Calculated properties

compound  space group  theory  real relative permittivity (n² − k²) at 633 nm  optical dielectric constant (imaginary part, 633 nm)
Mg3Ag2Al4  C2/m  r²SCAN  -20  23